DFT results

Ru(0001), with a quarter layer of O in hcp hollows (2×2), surface Ru atom (bonded to O and 9 Ru, and to O of the adsorbate; 1.1 Å below the adsorbate-free surface's top heavy atom; one of 2 alike) beside intact adsorbed HCHO, coverage 0.99 per nm² | RPBE ΔSCF on r²SCAN+rVV10 geometries | Ru 3d5/2 binding energy (referenced to the Fermi level, calibrated to one measured line): 280.27 eV | ΔBE(Ru 3d5/2) vs. the substrate peak: 0.27 eV